Computed values

| Formula | Space group | Theory | Result |
|---|---|---|---|
| monoclinic Y₃In₂Te₆ | C2/m, #12 | r2SCAN+rVV10 | average Bader volume of Y 16.5 Å³; average Bader volume of In 25.7 Å³; average Bader volume of Te 44.9 Å³ |
| tetragonal Ba₂Au₄Ge₃Sb | P4̄m2, #115 | r²SCAN | average Bader volume of Ba 25.5 Å³; average Bader volume of Au 25.5 Å³; average Bader volume of Ge 19.9 Å³; average Bader volume of Sb 25.3 Å³ |
| hexagonal CaAlGe | P6̄m2, #187 | r²SCAN | average Bader volume of Ca 14.7 Å³; average Bader volume of Al 15.0 Å³; average Bader volume of Ge 38.3 Å³ |
| orthorhombic PbFeO(BO₃) | Pnma, #62 | r2SCAN+U | average Bader volume of Pb 24.4 Å³; average Bader volume of Fe 7.6 Å³; average Bader volume of B 1.7 Å³; average Bader volume of O 13.8 Å³ |
| PbSiF6 | R-3m | r²SCAN | average Bader volume of Pb 19.4 Å³; average Bader volume of Si 2.3 Å³; average Bader volume of F 12.5 Å³ |
| orthorhombic UH₂Te | Pmmn, #59 | r²SCAN | average Bader volume of U 19.2 Å³; average Bader volume of H 5.8 Å³; average Bader volume of Te 30.5 Å³ |
| C12H10N10Zn | P-1 | r2SCAN+rVV10 | average Bader volume of Zn 11.5 Å³; average Bader volume of C 10.2 Å³; average Bader volume of N 14.4 Å³; average Bader volume of H 5.7 Å³ |
| orthorhombic SrNi₂Fe(PO₄)₃ | Imma, #74 | r2SCAN+U | average Bader volume of Sr 17.9 Å³; average Bader volume of Ni 8.9 Å³; average Bader volume of Fe 7.5 Å³; average Bader volume of P 2.8 Å³; average Bader volume of O 14.1 Å³ |
| orthorhombic CsAs₂Se₃ | Pnma, #62 | r2SCAN+rVV10 | average Bader volume of Cs 38.3 Å³; average Bader volume of As 22.9 Å³; average Bader volume of Se 32.9 Å³ |
| SrGeN2 | P21/c | r²SCAN | average Bader volume of Sr 17.6 Å³; average Bader volume of Ge 9.2 Å³; average Bader volume of N 17.0 Å³ |
| trigonal CaPtSbO₆ | P3̄1c, #163 | r²SCAN | average Bader volume of Ca 12.2 Å³; average Bader volume of Pt 12.0 Å³; average Bader volume of Sb 9.3 Å³; average Bader volume of O 14.1 Å³ |
| monoclinic Rb₂YBiTe₄ | P2/m, #10 | r2SCAN+rVV10 | average Bader volume of Rb 29.9 Å³; average Bader volume of Y 16.8 Å³; average Bader volume of Bi 26.6 Å³; average Bader volume of Te 49.4 Å³ |
| trigonal Rb₃Li₂GaF₉ | P3̄m1, #164 | r²SCAN | average Bader volume of Rb 21.4 Å³; average Bader volume of Li 3.2 Å³; average Bader volume of Ga 6.5 Å³; average Bader volume of F 14.0 Å³ |
| rhombohedral Li₁₆Nb₂ON₈ | R3̄, #148 | r²SCAN | average Bader volume of Li 3.1 Å³; average Bader volume of Nb 12.1 Å³; average Bader volume of O 18.9 Å³; average Bader volume of N 20.6 Å³ |
| C22H14Br2N2 | Pnc2 | r2SCAN+rVV10 | average Bader volume of C 10.3 Å³; average Bader volume of H 6.7 Å³; average Bader volume of N 17.0 Å³; average Bader volume of Br 35.3 Å³ |
| orthorhombic K₂BeVSe₄ | Fddd, #70 | r2SCAN+rVV10 | average Bader volume of K 22.3 Å³; average Bader volume of Be 2.3 Å³; average Bader volume of V 11.3 Å³; average Bader volume of Se 39.1 Å³ |